Computed values

Formula	Symmetry	System	Theory	Result	measured
Ca4AsNSe	I4mm, tetragonal	T = 300 K	r2SCAN	lattice thermal conductivity along the a axis 2.4 W m-1 K-1; κph ∥ b 2.4 W m-1 K-1; κ_lat (c axis) 1.8 W m-1 K-1	-
Ba2Nb2O7	C2/m, monoclinic	T = 300 K	r2SCAN	lattice thermal conductivity along the a axis 2.6 W m-1 K-1; κph ∥ b 1.5 W m-1 K-1; κ_lat (c axis) 1.8 W m-1 K-1	-
ZrSnO4	C2/c, monoclinic	T = 300 K	r2SCAN	phonon thermal conductivity 6.6 W m-1 K-1; κL (isotopically pure) 6.6 W m-1 K-1; lattice thermal conductivity of a polycrystal with 100 nm grains 4.7 W m-1 K-1; lattice thermal diffusivity (D_lat) 2.4 mm²/s; ρc_v 2.72 MJ/(m³ K); mode-heat-capacity-weighted average anharmonic linewidth as a percentage of frequency 2.4	-
GaTaO4	C2/m, monoclinic	T = 600 K	r2SCAN	phonon thermal conductivity 3.7 W m-1 K-1; κL (isotopically pure) 3.7 W m-1 K-1; lattice thermal conductivity of a polycrystal with 100 nm grains 2.8 W m-1 K-1; lattice thermal diffusivity (D_lat) 1.2 mm²/s; ρc_v 3.03 MJ/(m³ K); mode-heat-capacity-weighted average anharmonic linewidth as a percentage of frequency 4.9	-
orthorhombic LiVO(PO4)	-	T = 600 K	r2SCAN+U	lattice thermal conductivity along the a axis 1.8 W m-1 K-1; κph ∥ b 2.9 W m-1 K-1; κ_lat (c axis) 2.1 W m-1 K-1	-
Y2MnO4(AsO4)	I-4m2	at 300 K	r2SCAN+U	lattice thermal conductivity along the a axis 8.9 W m-1 K-1; κph ∥ b 8.9 W m-1 K-1; κ_lat (c axis) 14 W m-1 K-1	-
Sr2BiGaSe5	Cmc2_1, orthorhombic	T = 300 K	r2SCAN+rVV10	phonon thermal conductivity 1.3 W m-1 K-1; κL (isotopically pure) 1.3 W m-1 K-1; lattice thermal conductivity of a polycrystal with 100 nm grains 1.1 W m-1 K-1; lattice thermal diffusivity (D_lat) 0.90 mm²/s; ρc_v 1.47 MJ/(m³ K); mode-heat-capacity-weighted average anharmonic linewidth as a percentage of frequency 2.1	-
UTiNb2O10	Fddd, orthorhombic	T = 300 K	r2SCAN	phonon thermal conductivity 2.7 W m-1 K-1; κL (isotopically pure) 2.7 W m-1 K-1; lattice thermal conductivity of a polycrystal with 100 nm grains 2.4 W m-1 K-1; lattice thermal diffusivity (D_lat) 1.2 mm²/s; ρc_v 2.31 MJ/(m³ K); mode-heat-capacity-weighted average anharmonic linewidth as a percentage of frequency 4.3	-
Zr2ON2	I4/mmm, tetragonal	T = 300 K	r2SCAN	lattice thermal conductivity along the a axis 27 W m-1 K-1; κph ∥ b 27 W m-1 K-1; κ_lat (c axis) 15 W m-1 K-1	-
Mg2Si5N8	Cc, monoclinic	T = 600 K	r2SCAN	lattice thermal conductivity along the a axis 5.1 W m-1 K-1; κph ∥ b 3.8 W m-1 K-1; κ_lat (c axis) 6.3 W m-1 K-1	-
LiHoO2	P2_1/c, monoclinic	T = 300 K	r2SCAN	phonon thermal conductivity 6.6 W m-1 K-1; κL (isotopically pure) 6.7 W m-1 K-1; lattice thermal conductivity of a polycrystal with 100 nm grains 4.3 W m-1 K-1; lattice thermal diffusivity (D_lat) 2.6 mm²/s; ρc_v 2.58 MJ/(m³ K); mode-heat-capacity-weighted average anharmonic linewidth as a percentage of frequency 2.4	-
Mg3MnN4	Pmn2_1, orthorhombic	T = 300 K	r2SCAN	lattice thermal conductivity along the a axis 25 W m-1 K-1; κph ∥ b 19 W m-1 K-1; κ_lat (c axis) 24 W m-1 K-1	-
Ba2SrF6	Immm, orthorhombic	T = 300 K	r2SCAN	phonon thermal conductivity 4.8 W m-1 K-1; κL (isotopically pure) 4.8 W m-1 K-1; lattice thermal conductivity of a polycrystal with 100 nm grains 3.2 W m-1 K-1; lattice thermal diffusivity (D_lat) 2.3 mm²/s; ρc_v 2.06 MJ/(m³ K); mode-heat-capacity-weighted average anharmonic linewidth as a percentage of frequency 3.1	-
Ba2MgH6	P-3m1, trigonal	T = 300 K	r2SCAN	phonon thermal conductivity 5.4 W m-1 K-1; κL (isotopically pure) 5.4 W m-1 K-1; lattice thermal conductivity of a polycrystal with 100 nm grains 3.5 W m-1 K-1; lattice thermal diffusivity (D_lat) 3.4 mm²/s; ρc_v 1.60 MJ/(m³ K); mode-heat-capacity-weighted average anharmonic linewidth as a percentage of frequency 3.3	-
MgFeAlO4	P4_122, tetragonal	T = 600 K	r2SCAN+U	phonon thermal conductivity 9.2 W m-1 K-1; κL (isotopically pure) 9.3 W m-1 K-1; lattice thermal conductivity of a polycrystal with 100 nm grains 5.8 W m-1 K-1; lattice thermal diffusivity (D_lat) 2.5 mm²/s; ρc_v 3.72 MJ/(m³ K); mode-heat-capacity-weighted average anharmonic linewidth as a percentage of frequency 2.7	-
Sr2CaO3	P-3m1	at 300 K	r2SCAN	lattice thermal conductivity along the a axis 7.6 W m-1 K-1; κph ∥ b 7.6 W m-1 K-1; κ_lat (c axis) 7.5 W m-1 K-1	-
CaAg2O4	I4_1/a, tetragonal	T = 600 K	r2SCAN	lattice thermal conductivity along the a axis 5.2 W m-1 K-1; κph ∥ b 5.2 W m-1 K-1; κ_lat (c axis) 6.0 W m-1 K-1	-
NaAuO2	Cmcm, orthorhombic	T = 300 K	r2SCAN	phonon thermal conductivity 5.9 W m-1 K-1; κL (isotopically pure) 5.9 W m-1 K-1; lattice thermal conductivity of a polycrystal with 100 nm grains 5.0 W m-1 K-1; lattice thermal diffusivity (D_lat) 2.6 mm²/s; ρc_v 2.30 MJ/(m³ K); mode-heat-capacity-weighted average anharmonic linewidth as a percentage of frequency 4.9	-
KAgZrSeS2	P2_1/m, monoclinic	T = 300 K	r2SCAN	phonon thermal conductivity 1.1 W m-1 K-1; κL (isotopically pure) 1.1 W m-1 K-1; lattice thermal conductivity of a polycrystal with 100 nm grains 0.87 W m-1 K-1; lattice thermal diffusivity (D_lat) 0.70 mm²/s; ρc_v 1.60 MJ/(m³ K); mode-heat-capacity-weighted average anharmonic linewidth as a percentage of frequency 5.0	-
jeremejevite (Al6(BO3)5F3)	-	T = 600 K	r2SCAN	lattice thermal conductivity along the a axis 5.3 W m-1 K-1; κph ∥ b 5.3 W m-1 K-1; κ_lat (c axis) 11 W m-1 K-1	-
Ca4O3F2	C2/m	at 300 K	r2SCAN	lattice thermal conductivity along the a axis 6.6 W m-1 K-1; κph ∥ b 11 W m-1 K-1; κ_lat (c axis) 6.6 W m-1 K-1	-
GeAsP	P2_1, monoclinic	T = 600 K	r2SCAN+rVV10	lattice thermal conductivity along the a axis 9.1 W m-1 K-1; κph ∥ b 9.5 W m-1 K-1; κ_lat (c axis) 2.0 W m-1 K-1	-
MnGa2TeSe3	P1, triclinic	T = 300 K	r2SCAN+rVV10	phonon thermal conductivity 5.4 W m-1 K-1; κL (isotopically pure) 5.5 W m-1 K-1; lattice thermal conductivity of a polycrystal with 100 nm grains 2.9 W m-1 K-1; lattice thermal diffusivity (D_lat) 3.6 mm²/s; ρc_v 1.50 MJ/(m³ K); mode-heat-capacity-weighted average anharmonic linewidth as a percentage of frequency 0.93	-
CaTiO3	P21/c	at 300 K	r2SCAN	lattice thermal conductivity along the a axis 4.7 W m-1 K-1; κph ∥ b 4.6 W m-1 K-1; κ_lat (c axis) 4.0 W m-1 K-1	CaTiO3 (Pnma): thermal conductivity = 0.0473 W/(cm K) (317.8 K), thermal conductivity = 4.7 W/(m K) (ceramic, 298 K, 2.2% porosity)